DFT results

transition-state theory on PBEsol run on lone rhodium adatom at an A step on Rh(111) whose edge has antimony in every second site (remark: the same calculation in r2SCAN+rVV10 missed its lab check on barriers; the adatom is metastable, as it's lower once it enters or rearranges the surface; the added element's arrangement is assumed) finished: downhill hop rate across the step edge, per path, 25 °C = 0.99 s⁻¹, downhill hop rate across the step edge, per path, 100 °C = 310 s⁻¹, downhill hop rate across the step edge, per path, 250 °C = 220000 s⁻¹, downhill hop rate across the step edge, per path, 400 °C = 8.4e+06 s⁻¹
transition-state theory on r2SCAN+rVV10 with PBEsol's prefactor run on a single Ru adatom at a B step (with a triangular microfacet), with Sn in every third site of its edge, of Ru(0001) (remark: this method missed its lab check on barriers; the program warned about an electronic state; functionals disagree on its spin; the slab's magnetism may be an artefact; the added element's arrangement is assumed) finished: downhill hop rate across the step edge, per path, 25 °C = 0.42 s⁻¹, downhill hop rate across the step edge, per path, 100 °C = 160 s⁻¹, downhill hop rate across the step edge, per path, 250 °C = 140000 s⁻¹, downhill hop rate across the step edge, per path, 400 °C = 5.8e+06 s⁻¹